{"compound": "KBBr3", "space_group": "P21/c", "method": "r²SCAN+rVV10 shifted to the HSE06 gap", "refractive index at long wavelengths": 1.80, "electronic permittivity": 3.26, "refractive index at 589 nm": 1.84, "birefringence at long wavelengths": 0.066, "birefringence at 589 nm": 0.072, "Abbe number": 37}
{"compound": "DyErCu2O2Se2", "space_group": "P4mm", "method": "r²SCAN shifted to the HSE06 gap", "refractive index at long wavelengths": 2.59, "electronic permittivity": 6.70, "refractive index at 589 nm": 2.77, "birefringence at long wavelengths": 0.081, "birefringence at 589 nm": 0.139, "onset of direct absorption at 1 per μm [eV]": 2.42}
{"compound": "Tl3BS4", "space_group": "C2", "method": "r²SCAN+rVV10 shifted to the HSE06 gap", "refractive index at long wavelengths": 2.86, "electronic permittivity": 8.16, "refractive index at 589 nm": 3.39, "birefringence at long wavelengths": 0.330, "birefringence at 589 nm": 0.321, "onset of direct absorption at 1 per μm [eV]": 2.28}
{"compound": "AgZn₃C₄O₁₂", "space_group": "C2", "method": "r²SCAN shifted to the HSE06 gap", "refractive index at long wavelengths": 2.18, "electronic permittivity": 4.77, "refractive index at 589 nm": 1.52, "birefringence at long wavelengths": 0.582, "birefringence at 589 nm": 0.229, "onset of direct absorption at 1 per μm [eV]": 1.29}
{"compound": "In₂SbP", "space_group": "Cm", "method": "r²SCAN+rVV10 shifted to the HSE06 gap", "refractive index at long wavelengths": 3.45, "electronic permittivity": 11.9, "refractive index at 589 nm": 3.98, "birefringence at long wavelengths": 0.072, "birefringence at 589 nm": 0.383, "onset of direct absorption at 1 per μm [eV]": 0.79}
{"compound": "LiYMo2O8", "space_group": "I-4", "method": "r²SCAN shifted to the HSE06 gap", "refractive index at long wavelengths": 2.13, "electronic permittivity": 4.52, "refractive index at 589 nm": 2.19, "birefringence at long wavelengths": 0.075, "birefringence at 589 nm": 0.081, "Abbe number": 27}
{"compound": "CoSr₂BaO₅", "space_group": "I4/mcm", "method": "r²SCAN+U shifted to the HSE06 gap", "refractive index at long wavelengths": 2.14, "electronic permittivity": 4.58, "refractive index at 589 nm": 2.51, "birefringence at long wavelengths": 0.166, "birefringence at 589 nm": 0.333, "onset of direct absorption at 1 per μm [eV]": 1.89}
{"compound": "NpBiNa₂O₆", "space_group": "P2₁/c", "method": "r²SCAN shifted to the HSE06 gap + SOC", "refractive index at long wavelengths": 2.42, "electronic permittivity": 5.85, "refractive index at 589 nm": 2.64, "birefringence at long wavelengths": 0.019, "birefringence at 589 nm": 0.123, "onset of direct absorption at 1 per μm [eV]": 1.72}
{"compound": "Sr4NiRe2O12", "space_group": "R-3m", "method": "r²SCAN+U shifted to the HSE06 gap", "refractive index at long wavelengths": 2.30, "electronic permittivity": 5.28, "refractive index at 589 nm": 2.43, "birefringence at long wavelengths": 0.023, "birefringence at 589 nm": 0.022, "Abbe number": 12}
{"compound": "PdPmSbO₆", "space_group": "P3̄1c", "method": "r²SCAN shifted to the HSE06 gap", "refractive index at long wavelengths": 2.17, "electronic permittivity": 4.71, "refractive index at 589 nm": 2.26, "birefringence at long wavelengths": 0.129, "birefringence at 589 nm": 0.152, "Abbe number": 17}
{"compound": "CdKRb₃Cl₆", "space_group": "R3̄c", "method": "r²SCAN+rVV10 shifted to the HSE06 gap", "refractive index at long wavelengths": 1.63, "electronic permittivity": 2.67, "refractive index at 589 nm": 1.65, "birefringence at long wavelengths": 0.005, "birefringence at 589 nm": 0.005, "Abbe number": 45}
{"compound": "antiferroelectric NaCN", "space_group": "Pmmn", "expt.": "NaCN (B1, Fm-3m): refractive index 1.452 (at 589 nm)", "method": "r²SCAN shifted to the HSE06 gap", "refractive index at long wavelengths": 1.53, "electronic permittivity": 2.34, "refractive index at 589 nm": 1.55, "birefringence at long wavelengths": 0.232, "birefringence at 589 nm": 0.243, "Abbe number": 48}
{"compound": "CdK₂CsH₅", "space_group": "I4/mcm", "method": "r²SCAN shifted to the HSE06 gap", "refractive index at long wavelengths": 1.72, "electronic permittivity": 2.96, "refractive index at 589 nm": 1.77, "birefringence at long wavelengths": 0.029, "birefringence at 589 nm": 0.032, "Abbe number": 21}
{"compound": "Rb2Mg(H2P2O7)2·2H2O", "space_group": "P-1", "method": "r²SCAN shifted to the HSE06 gap", "refractive index at long wavelengths": 1.51, "electronic permittivity": 2.28, "refractive index at 589 nm": 1.52, "birefringence at long wavelengths": 0.042, "birefringence at 589 nm": 0.043, "Abbe number": 88}
{"compound": "LiBF₄", "space_group": "P3₁21", "method": "r²SCAN shifted to the HSE06 gap", "refractive index at long wavelengths": 1.29, "electronic permittivity": 1.67, "refractive index at 589 nm": 1.30, "birefringence at long wavelengths": 0.001, "birefringence at 589 nm": 0.001, "Abbe number": 160}
{"compound": "C14H9ClN4O2", "space_group": "P21", "method": "r²SCAN+rVV10 shifted to the HSE06 gap", "refractive index at long wavelengths": 1.84, "electronic permittivity": 3.39, "refractive index at 589 nm": 1.91, "birefringence at long wavelengths": 0.461, "birefringence at 589 nm": 0.530, "Abbe number": 17}